Simulation summary

Ta$_2$N (No. 162), interstitial O, in equilibrium with H$_2$O and H$_2$ at 1 bar each, compound phases excluded by r2SCAN+rVV10 on rescaled r2SCAN geometries (remark: not checked against measurements) -> log10 of the equilibrium concentration of dissolved O in atoms per host atom at 100 °C -7.7, log10 of the equilibrium concentration of dissolved O in atoms per host atom at 400 °C -5.4, log10 of the equilibrium concentration of dissolved O in atoms per host atom at 800 °C -4.2
WC (P-6m2), interstitial O, under 1 bar of O2, if no compound forms by r2SCAN (remark: not checked against measurements) -> log10 of the equilibrium concentration of dissolved O in atoms per host atom at 100 °C -33.5, log10 of the equilibrium concentration of dissolved O in atoms per host atom at 400 °C -21.0, log10 of the equilibrium concentration of dissolved O in atoms per host atom at 800 °C -15.2
Ni (No. 225), vacancy-trapped oxygen, FM order, equilibrium vacancy population, H$_2$O/H$_2$ mixture at 1 bar per gas, ignoring compound formation by PBEsol on rescaled RPBE geometries (remark: not checked against measurements) -> log10 of the equilibrium concentration of dissolved O in atoms per host atom at 100 °C -44.3, log10 of the equilibrium concentration of dissolved O in atoms per host atom at 400 °C -24.9, log10 of the equilibrium concentration of dissolved O in atoms per host atom at 800 °C -15.8
Os (No. 194), interstitial O, in equilibrium with O$_2$ at 1 bar, compound phases excluded by RPBE on rescaled r2SCAN geometries (remark: the same calculation in r2SCAN missed its lab check on heats of solution) -> log10 of the equilibrium concentration of dissolved O in atoms per host atom at 100 °C -44.6, log10 of the equilibrium concentration of dissolved O in atoms per host atom at 400 °C -26.9, log10 of the equilibrium concentration of dissolved O in atoms per host atom at 800 °C -18.7
Rh (No. 225), interstitial O, in equilibrium with H$_2$O and H$_2$ at 1 bar each, compound phases excluded by r2SCAN+rVV10 on rescaled r2SCAN geometries (remark: the same calculation in r2SCAN missed its lab check on heats of solution) -> log10 of the equilibrium concentration of dissolved O in atoms per host atom at 100 °C -47.4, log10 of the equilibrium concentration of dissolved O in atoms per host atom at 400 °C -27.2, log10 of the equilibrium concentration of dissolved O in atoms per host atom at 800 °C -17.7
TiAl3 (I4/mmm), interstitial O, under 1 bar each of H2O and H2, if no compound forms by PBEsol on rescaled r2SCAN geometries (remark: not checked against measurements) -> log10 of the equilibrium concentration of dissolved O in atoms per host atom at 100 °C -3.5, log10 of the equilibrium concentration of dissolved O in atoms per host atom at 400 °C -2.6, log10 of the equilibrium concentration of dissolved O in atoms per host atom at 800 °C -2.1
Hf (No. 194), interstitial O, in equilibrium with H$_2$O and H$_2$ at 1 bar each, compound phases excluded by PBEsol on rescaled r2SCAN geometries (remark: the same calculation in r2SCAN missed its lab check on heats of solution; beyond the dilute limit, so only a formal value) -> log10 of the equilibrium concentration of dissolved O in atoms per host atom at 100 °C 41.7, log10 of the equilibrium concentration of dissolved O in atoms per host atom at 400 °C 22.2, log10 of the equilibrium concentration of dissolved O in atoms per host atom at 800 °C 13.3
W (No. 223), vacancy-trapped oxygen, the lowest of the inequivalent W sites, vacancies in equilibrium, under 1 bar each of H2O and H2, if no compound forms by r2SCAN (remark: not checked against measurements) -> log10 of the equilibrium concentration of dissolved O in atoms per host atom at 100 °C -55.3, log10 of the equilibrium concentration of dissolved O in atoms per host atom at 400 °C -31.3, log10 of the equilibrium concentration of dissolved O in atoms per host atom at 800 °C -20.0
Ta (Im-3m), interstitial O, under 1 bar of O2, if no compound forms by RPBE on rescaled r2SCAN geometries (remark: the same calculation in r2SCAN missed its lab check on heats of solution; beyond the dilute limit, so only a formal value) -> log10 of the equilibrium concentration of dissolved O in atoms per host atom at 100 °C 39.8, log10 of the equilibrium concentration of dissolved O in atoms per host atom at 400 °C 20.2, log10 of the equilibrium concentration of dissolved O in atoms per host atom at 800 °C 11.2
Ru (No. 194), interstitial O, in equilibrium with H$_2$O and H$_2$ at 1 bar each, compound phases excluded by r2SCAN (remark: this method missed its lab check on heats of solution) -> log10 of the equilibrium concentration of dissolved O in atoms per host atom at 100 °C -49.2, log10 of the equilibrium concentration of dissolved O in atoms per host atom at 400 °C -28.3, log10 of the equilibrium concentration of dissolved O in atoms per host atom at 800 °C -18.4
Mo (Im-3m), O trapped at a vacancy, vacancies in equilibrium, under 1 bar of O2, if no compound forms by PBEsol on rescaled r2SCAN geometries (remark: not checked against measurements) -> log10 of the equilibrium concentration of dissolved O in atoms per host atom at 100 °C -4.1, log10 of the equilibrium concentration of dissolved O in atoms per host atom at 400 °C -4.0, log10 of the equilibrium concentration of dissolved O in atoms per host atom at 800 °C -3.8
Pt (No. 225), vacancy-trapped oxygen, vacancies in thermal equilibrium, O$_2$ partial pressure of 1 bar, neglecting compound formation by PBEsol on rescaled r2SCAN geometries (remark: not checked against measurements; run without spin, though r2SCAN would give the crystal moments) -> log10 of the equilibrium concentration of dissolved O in atoms per host atom at 100 °C -22.0, log10 of the equilibrium concentration of dissolved O in atoms per host atom at 400 °C -13.9, log10 of the equilibrium concentration of dissolved O in atoms per host atom at 800 °C -10.1
TiB$_2$ (No. 191), interstitial O, in equilibrium with O$_2$ at 1 bar, compound phases excluded by r2SCAN (remark: not checked against measurements) -> log10 of the equilibrium concentration of dissolved O in atoms per host atom at 100 °C -38.6, log10 of the equilibrium concentration of dissolved O in atoms per host atom at 400 °C -23.6, log10 of the equilibrium concentration of dissolved O in atoms per host atom at 800 °C -16.7
TiN (No. 225), interstitial O, in equilibrium with H$_2$O and H$_2$ at 1 bar each, compound phases excluded by r2SCAN+rVV10 on rescaled r2SCAN geometries (remark: not checked against measurements) -> log10 of the equilibrium concentration of dissolved O in atoms per host atom at 100 °C -60.1, log10 of the equilibrium concentration of dissolved O in atoms per host atom at 400 °C -34.5, log10 of the equilibrium concentration of dissolved O in atoms per host atom at 800 °C -22.4
Ti (P63/mmc), interstitial O, under 1 bar of O2, if no compound forms by r2SCAN (remark: this method missed its lab check on heats of solution; beyond the dilute limit, so only a formal value) -> log10 of the equilibrium concentration of dissolved O in atoms per host atom at 100 °C 76.8, log10 of the equilibrium concentration of dissolved O in atoms per host atom at 400 °C 40.4, log10 of the equilibrium concentration of dissolved O in atoms per host atom at 800 °C 23.7